Task: estimate the HSE06 result for a neutral O interstitial ($\mathrm{O_{i}}$) in hafnium niobium iridium oxide HfNb$_{2}$IrO$_{8}$ [Cmmm, No. 65] (supercell of 24 atoms).
Answer: density of states N(E) averaged over approximately E$_{F}$ ± 0.4 eV 0.000 states/eV per atom

Task: estimate the r2SCAN result for the Ba-Sr compound Ba$_{2}$Sr$_{7}$ [P$\bar{3}$m1, No. 164].
Answer: density of states N(E) averaged over approximately E$_{F}$ ± 0.4 eV 1.428 states/eV per atom

Q: What does WC give for a neutral Ti vacancy defect (VTi) in La-Ti-Zn compound LaTi$_{2}$Zn$_{9}$ [C2/m, No. 12] (36 atoms per supercell, pure elements as reference) (remark: doubtful: it includes the strain energy of another functional's geometry)?
A: The formation energy E$_{f}$ is 2.93 eV.

Task: estimate the HSE06 result for a neutral Zr interstitial in Ba3ZrTa2O9 [P4/mmm] (30-atom cell, from the pure elements) (remark: doubtful: it includes the strain energy of another functional's geometry).
Answer: formation energy E$_{f}$ 7.26 eV

Task: estimate the r2SCAN+rVV10 result for the (10$\bar{1}$0) surface plane of lithium yttrium copper phosphide LiYCu$_{2}$P$_{2}$ [P$\bar{3}$m1, No. 164] (film thickness 10.2 Å).
Answer: surface energy γ 1.82 J m-2

Q: What does r2SCAN give for a neutral O vacancy defect (VO) (site 2 of 6) in magnesium zinc oxide MgZn$_{2}$O$_{3}$ [Pm, No. 6] (24 atoms per supercell, pure elements as reference)?
A: The formation energy E$_{f}$ is 4.62 eV.

Task: estimate the PBEsol result for the (11-20) surface of Ti4CuAl3 [R3m] (4.3 Å film).
Answer: surface energy γ 1.74 J m-2

Task: estimate the PBEsol result for the (11$\bar{2}$0) surface plane of Mn-Fe-Ni compound MnFe$_{2}$Ni [P3m1, No. 156] (film thickness 3.7 Å) (remark: doubtful: the cells may differ in a second way, such as a distortion that only some of them made, so their differences needn't come from the stated change).
Answer: surface energy γ 2.96 J m-2

Task: estimate the r2SCAN result for Ge substituting for Co (site 1 of 2) in Co2Si [Pnma] (1 in 16).
Answer: density of states N(E) averaged over approximately E$_{F}$ ± 0.4 eV 0.539 states/eV per atom, spin polarisation near the Fermi level -20.20 %, total magnetic moment per cell 9.052 Bohr magnetons and largest local spin magnetic moment μ$_{spin}$ 1.223 Bohr magnetons

Task: estimate the r2SCAN result for the barium lanthanum telluride BaLaTe$_{2}$ [R$\bar{3}$m, No. 166] (remark: doubtful).
Answer: density of states N(E) averaged over approximately E$_{F}$ ± 0.4 eV 0.495 states/eV per atom

Q: What does HSE06 give for the Ta-Nb compound Ta$_{6}$Nb$_{5}$ [C2/m, No. 12]?
A: The density of states N(E) averaged over approximately E$_{F}$ ± 0.4 eV is 1.108 states/eV per atom.

Q: What does PBEsol give for Pd substituting for Ni in YNi4Zn8 [C2/m] (1 in 8)?
A: The substitution energy E$_{sub}$ is -0.39 eV.